First-principles data

r2SCAN+rVV10 and HSE06 run on BaSrMnS3 [Pnma, #62] finished: strongest infrared line = 176 cm-1, strongest infrared line's intensity = 359 km/mol, total infrared intensity = 1923 km/mol, highest polar longitudinal frequency = 346 cm-1
DFT (r2SCAN) run on LaInO3 [P63cm] finished: vibrational free energy (50 K) = 53 meV/atom, vibrational free energy (100 K) = 51 meV/atom, vibrational free energy (200 K) = 39 meV/atom, vibrational free energy (298 K) = 19 meV/atom, vibrational free energy (600 K) = -81 meV/atom, vibrational free energy (1000 K) = -271 meV/atom